Computed values

| formula | functional | result |
|---|---|---|
| Ga_Si at the a-Ti0.50(Si,Ge)0.50/Si0.5Ge0.5 contact (sample 17, plane 3, site 1, neighbours: 3 Ge, 1 Si) | r2SCAN (VASP, relaxed) | E_seg (bulk → site) -0.279 eV; electron injection barrier shift 0.553 eV; volume expansion caused by the dopant -1.51 Å^3 |
| P_Si at the a-Ti0.50(Si,Ge)0.50/Si0.5Ge0.5 contact (sample 1, plane 4, site 1, neighbours: 2 Ge, 2 Si) | r2SCAN (our DFT code, unrelaxed) | E_seg (bulk → site) -0.296 eV; electron injection barrier shift -0.741 eV |
| S impurity occupying Si site 1 in atomic plane 1 of an amorphous Ti0.50(Si,Ge)0.50 contact to Si0.5Ge0.5 (sample 10, neighbouring atoms: 2 Ti, 2 Ge and 1 Si) | r2SCAN (VASP, relaxed) | E_seg (bulk → site) -2.74 eV; electron injection barrier shift -0.0133 eV; volume expansion caused by the dopant -2.46 Å^3 |
| In substituting for Si in plane 2 (site 1, 4 Si neighbors) at the a-Ti0.50Si0.50/Si interface, sample 4 | r2SCAN (VASP, relaxed, spin orbit: False) | E_seg (bulk → site) -0.816 eV; electron injection barrier shift 0.281 eV; volume expansion caused by the dopant 3.93 Å^3 |
| Al_Si at the a-Ti0.50(Si,Ge)0.50/Si0.5Ge0.5 contact (sample 2, plane 5, site 1, neighbours: 2 Ge, 2 Si) | r2SCAN (VASP, relaxed, k points: 4) | E_seg (bulk → site) -0.314 eV; electron injection barrier shift 0.786 eV; volume expansion caused by the dopant 1.32 Å^3 |
| Sb_Si at the a-Ti0.50(Si,Ge)0.50/Si0.5Ge0.5 contact (sample 13, plane 5, site 1, neighbours: 3 Ge, 1 Si) | r2SCAN (VASP, relaxed) | E_seg (bulk → site) -0.546 eV; electron injection barrier shift -0.833 eV; volume expansion caused by the dopant 10.5 Å^3 |